{"compound": "ruthenium aluminide", "space_group": "Pm-3m", "system": "scandium diffusion via vacancies, Sc substituting for Ru together with an Ru vacancy as the initial state, whose lowest-energy solute-vacancy complex places Sc on an Al site", "method": "r²SCAN", "net atomic charge of Sc from Bader analysis, lowest-energy state [e]": 1.47, "magnetic moment of Sc in the lowest-energy state [μ_B]": 0, "defect relaxation volume in the ground state [Å³]": 7.7, "shortest Sc-Ru distance in the lowest-energy state [Å]": 2.59, "shortest Sc-Al distance in the lowest-energy state [Å]": 2.83}
{"compound": "amorphous mixed oxide of indium, gallium and zinc in the atomic proportions 5:1:3", "system": "O atom (bonded to 1 Ga and 3 Zn; 3.16 Å from the defect) at an O vacancy holding one H (charge +1; as H on metal; the missing O was bonded to 3 In and 1 Zn; nearest metals Zn at 1.9 Å, In at 2.1 Å, In at 2.2 Å, In at 2.8 Å and Zn at 3.0 Å)", "method": "HSE06 on r²SCAN geometries", "remark": "such values missed their lab check; a learned potential made the glass", "C_Q (e²qQ/h) of ¹⁷O [MHz]": 1.90}